Calculated properties

| Formula | Space group | Case | Method | Result |
|---|---|---|---|---|
| hcp Mg | #194 | - | PBE | (ρλ)_ab 9.815 10⁻¹⁶ Ω m²; ρλ along the c-axis 8.805 10⁻¹⁶ Ω m² |
| B2 LuAu | Pm-3m | +3% biaxial strain in the (001) plane, other dimensions held | PBEsol | (ρλ)_ab 11.19 10⁻¹⁶ Ω m²; ρλ along the c-axis 12.64 10⁻¹⁶ Ω m²; average in-plane normal stress (+ tensile, − compressive) 6.257 GPa |
| CuMo | #123 | - | LDA | (ρλ)_ab 4.742 10⁻¹⁶ Ω m²; ρλ along the c-axis 12.16 10⁻¹⁶ Ω m² |
| ordered TaAs0.5P0.5 | #187 | - | PBEsol | (ρλ)_ab 69.76 10⁻¹⁶ Ω m²; ρλ along the c-axis 40.22 10⁻¹⁶ Ω m²; Poisson's ratio from the Hill-averaged bulk and shear moduli 0.242; longitudinal wave velocity of the polycrystalline aggregate 5.549 km s⁻¹; polycrystalline shear wave velocity 3.238 km s⁻¹; Debye temperature from elastic wave velocities 422.4 K |
| hexagonal close-packed Y | - | - | PBEsol | (ρλ)_ab 14.11 10⁻¹⁶ Ω m²; ρλ along the c-axis 6.182 10⁻¹⁶ Ω m² |
| CHfMo | #156 | - | revPBE | (ρλ)_ab 21.13 10⁻¹⁶ Ω m²; ρλ along the c-axis 26.34 10⁻¹⁶ Ω m² |
| BMo | #187 | - | r2SCAN | (ρλ)_ab 6.662 10⁻¹⁶ Ω m²; ρλ along the c-axis 3.982 10⁻¹⁶ Ω m² |
| C2HfMoV | #160 | - | r2SCAN | (ρλ)_ab 16.62 10⁻¹⁶ Ω m²; ρλ along the c-axis 18.29 10⁻¹⁶ Ω m²; Poisson's ratio from the Hill-averaged bulk and shear moduli 0.248; longitudinal wave velocity of the polycrystalline aggregate 6.652 km s⁻¹; polycrystalline shear wave velocity 3.850 km s⁻¹; Debye temperature from elastic wave velocities 555.1 K |
| Ta | Im-3m | +0.75% biaxial strain in the (001) plane | PBE | (ρλ)_ab 4.395 10⁻¹⁶ Ω m²; ρλ along the c-axis 4.200 10⁻¹⁶ Ω m²; ΔE vs. the undeformed cell 1.265 meV per atom; average in-plane normal stress (+ tensile, − compressive) 1.577 GPa |
| Cu | - | -2.4% biaxial strain in the (001) plane | PBEsol | (ρλ)_ab 6.503 10⁻¹⁶ Ω m²; ρλ along the c-axis 6.318 10⁻¹⁶ Ω m²; ΔE vs. the undeformed cell 7.069 meV per atom; average in-plane normal stress (+ tensile, − compressive) -4.540 GPa |
| B2 RuAl | Pm-3m | +1.6% biaxial strain in the (001) plane | optB88-vdW | (ρλ)_ab 5.886 10⁻¹⁶ Ω m²; ρλ along the c-axis 5.368 10⁻¹⁶ Ω m²; average in-plane normal stress (+ tensile, − compressive) 4.822 GPa |
| TiMoC | R3m | - | PBEsol | (ρλ)_ab 13.98 10⁻¹⁶ Ω m²; ρλ along the c-axis 11.84 10⁻¹⁶ Ω m² |
| B2 ScRu | Pm-3m | -0.5% biaxial strain in the (001) plane | LDA | (ρλ)_ab 6.164 10⁻¹⁶ Ω m²; ρλ along the c-axis 6.195 10⁻¹⁶ Ω m²; ΔE vs. the undeformed cell 0.753 meV per atom; average in-plane normal stress (+ tensile, − compressive) -1.466 GPa |
| NiCuSn2 | P-3m1 | on the lattice of AuCuSn2 | r2SCAN | (ρλ)_ab 9.309 10⁻¹⁶ Ω m²; ρλ along the c-axis 13.87 10⁻¹⁶ Ω m² |
| ordered Ta0.5Nb0.5Ge | #187 | - | r2SCAN | (ρλ)_ab 14.19 10⁻¹⁶ Ω m²; ρλ along the c-axis 8.191 10⁻¹⁶ Ω m² |
| Ba2N | R-3m | -1.2% biaxial strain in the (0001) plane | PBEsol | (ρλ)_ab 19.93 10⁻¹⁶ Ω m²; ρλ along the c-axis 92.62 10⁻¹⁶ Ω m²; ΔE vs. the undeformed cell 1.695 meV per atom; average in-plane normal stress (+ tensile, − compressive) -0.758 GPa |
| HfN3Ti2 | #164 | - | PBEsol | (ρλ)_ab 7.754 10⁻¹⁶ Ω m²; ρλ along the c-axis 8.164 10⁻¹⁶ Ω m²; Poisson's ratio from the Hill-averaged bulk and shear moduli 0.231; longitudinal wave velocity of the polycrystalline aggregate 7.820 km s⁻¹; polycrystalline shear wave velocity 4.625 km s⁻¹; Debye temperature from elastic wave velocities 707.2 K |
| Ga2Ti | #139 | on the lattice of TiAl2 | PBEsol | (ρλ)_ab 11.89 10⁻¹⁶ Ω m²; ρλ along the c-axis 15.08 10⁻¹⁶ Ω m² |
| W | - | -3% biaxial strain in the (001) plane | PBEsol | (ρλ)_ab 6.821 10⁻¹⁶ Ω m²; ρλ along the c-axis 7.047 10⁻¹⁶ Ω m²; ΔE vs. the undeformed cell 55.94 meV per atom; average in-plane normal stress (+ tensile, − compressive) -19.93 GPa |
| CNbOV | #156 | - | r2SCAN | (ρλ)_ab 14.79 10⁻¹⁶ Ω m²; ρλ along the c-axis 32.25 10⁻¹⁶ Ω m² |
| MoN3W2 | #187 | - | PBEsol | (ρλ)_ab 6.085 10⁻¹⁶ Ω m²; ρλ along the c-axis 6.266 10⁻¹⁶ Ω m²; Poisson's ratio from the Hill-averaged bulk and shear moduli 0.311; longitudinal wave velocity of the polycrystalline aggregate 6.611 km s⁻¹; polycrystalline shear wave velocity 3.462 km s⁻¹; Debye temperature from elastic wave velocities 534.6 K |
| alpha-Pt2Si | - | at 3 GPa | PBEsol | (ρλ)_ab 17.42 10⁻¹⁶ Ω m²; ρλ along the c-axis 6.184 10⁻¹⁶ Ω m² |
| Au2Ba | #191 | - | r2SCAN | (ρλ)_ab 20.54 10⁻¹⁶ Ω m²; ρλ along the c-axis 38.22 10⁻¹⁶ Ω m² |
| InPd2Sb | #187 | on the lattice of InCu2Sb | PBEsol | (ρλ)_ab 7.231 10⁻¹⁶ Ω m²; ρλ along the c-axis 18.18 10⁻¹⁶ Ω m² |
| N3Ta2W | #189 | - | r2SCAN | (ρλ)_ab 15.65 10⁻¹⁶ Ω m²; ρλ along the c-axis 8.951 10⁻¹⁶ Ω m²; Poisson's ratio from the Hill-averaged bulk and shear moduli 0.306; longitudinal wave velocity of the polycrystalline aggregate 6.064 km s⁻¹; polycrystalline shear wave velocity 3.208 km s⁻¹; Debye temperature from elastic wave velocities 477.1 K |
| Ag | - | -1% biaxial strain in the (001) plane | r2SCAN | (ρλ)_ab 8.463 10⁻¹⁶ Ω m²; ρλ along the c-axis 8.398 10⁻¹⁶ Ω m²; ΔE vs. the undeformed cell 0.500 meV per atom; average in-plane normal stress (+ tensile, − compressive) -0.589 GPa |
| AlB2-type MgB2 | P6/mmm | at 5 GPa | LDA | (ρλ)_ab 8.012 10⁻¹⁶ Ω m²; ρλ along the c-axis 9.934 10⁻¹⁶ Ω m² |
| hexagonal B2Ta | - | - | r2SCAN | (ρλ)_ab 5.836 10⁻¹⁶ Ω m²; ρλ along the c-axis 5.681 10⁻¹⁶ Ω m² |
| tr3-CaSi2 | - | - | PBE | (ρλ)_ab 41.66 10⁻¹⁶ Ω m²; ρλ along the c-axis 36.20 10⁻¹⁶ Ω m² |
| HfNbSi | #156 | on the lattice of HfMoSi | PBEsol | (ρλ)_ab 10.26 10⁻¹⁶ Ω m²; ρλ along the c-axis 16.24 10⁻¹⁶ Ω m² |
| AlB2-type B2Nb | #191 | -1% uniaxial strain along [0001] | r2SCAN | (ρλ)_ab 6.314 10⁻¹⁶ Ω m²; ρλ along the c-axis 5.765 10⁻¹⁶ Ω m²; ΔE vs. the undeformed cell 1.025 meV per atom; uniaxial stress (+ tensile, − compressive) -3.401 GPa |
| cubic CTa | - | +1.6% biaxial strain in the (001) plane | LDA | (ρλ)_ab 7.022 10⁻¹⁶ Ω m²; ρλ along the c-axis 6.963 10⁻¹⁶ Ω m²; ΔE vs. the undeformed cell 14.26 meV per atom; average in-plane normal stress (+ tensile, − compressive) 12.93 GPa |